DFT results

Task: estimate the DFT (r2SCAN) result for LiRhTiO4 (Pm, no. 6).
Answer: mass density 5.11 g/cm^3, decomposition energy ΔEd (compound minus competing phases) 34 meV per atom and cohesive energy per atom 5.51 eV/atom
Experiment gives LiRhTiO4 (spinel, Fd-3m) a density of 4.94 g/cm³ (X-ray).

Task: estimate the hybrid DFT (HSE06) result for rubidium hexafluorosilicate (Rb2SiF6) (Fm-3m, no. 225).
Answer: computed direct gap Eg^dir 9.58 eV

Task: estimate the r2SCAN+rVV10 result for Zn5(ClO4)(NO3)9 (P1, no. 1).
Answer: mass density 3.19 g/cm^3, decomposition energy ΔEd (compound minus competing phases) 44 meV per atom and cohesive energy per atom 3.64 eV/atom

Q: What does DFT (r2SCAN) give for SrAc2O4 (R3m, no. 160)?
A: The cell volume per atom is 18.5 Å^3/atom.

Q: What does DD-r2SCANH with spin-orbit coupling give for NaGaBr2Cl2 (Cmcm)?
A: The computed band gap is 6.96 eV.

Task: estimate the DFT (r2SCAN) result for cesium hydrogen sulfate (CsHSO4) (P1, no. 1).
Answer: electronic part of the relative permittivity at the r²SCAN level 2.27

Q: What does r2SCAN+D4 give for Ge2HS4Cl (P1)?
A: The cell volume per atom is 25.9 Å^3/atom.

Q: What does r2SCAN+U give for Na2FeRhO4 (R-3m, no. 166) (remark: the magnetic order is undecided)?
A: The magnetic moment is 0.62 μB/atom.

Task: estimate the DFT (r2SCAN) result for SrEuF4 (P4/mmm, no. 123) (remark: the magnetic order is undecided).
Answer: max. atomic moment 6.79 Bohr magnetons, magnetization 0.84 T and FM stabilisation energy against the most favourable competing order 0.0 meV per magnetic atom

Q: What does DFT-PBE give for europium(II) metasilicate (EuSiO3) (P212121, no. 19)?
A: The max. atomic moment is 6.69 Bohr magnetons, the magnetization is 1.11 T and the FM stabilisation energy against the most favourable competing order is 2 meV per magnetic atom.

Q: What does DFT (r2SCAN) give for rubidium scandium double tungstate (RbScW2O8) (P-3m1, no. 164)?
A: The mass density is 4.68 g/cm^3, the decomposition energy ΔEd (compound minus competing phases) is 6 meV per atom and the cohesive energy per atom is 6.31 eV/atom.

Task: estimate the DFT-PBE result for LuCrB4 (Cmmm) (no spin).
Answer: E_form -0.68 eV/atom

Task: estimate the DFT (r2SCAN) result for RuRh4Ga2As (Pbam).
Answer: computed band gap 0.00 eV

Task: estimate the r2SCAN+U result for AgCuNiF6 (Pc, no. 7).
Answer: E_form -1.79 eV/atom

Task: estimate the DFT (r2SCAN) result for CeMn2Si2 (I4/mmm, no. 139).
Answer: mass density 5.73 g/cm^3, decomposition energy ΔEd (compound minus competing phases) -75 meV per atom, cohesive energy per atom 4.56 eV/atom and total density of states (TDOS) at EF 0.81 per eV per atom

Task: estimate the r2SCAN+rVV10 result for alpha-manganese sulfate.
Answer: maximum altermagnetic spin splitting 0.03 eV, mean altermagnetic spin-splitting energy ⟨ΔE⟩ 0.008 eV and energy of the lowest non-altermagnetic order relative to the lowest altermagnetic order 1.4 meV per magnetic atom